Crystal, Space group, System, Functional, Remark, Surface energy γ [J/m2]
rhombohedral NaNbO₃, R3c, "(112̄0)-oriented surface, thickness t = 5.4 Å", DFT-PBE, doubtful: it includes the strain energy of another functional's geometry, 0.78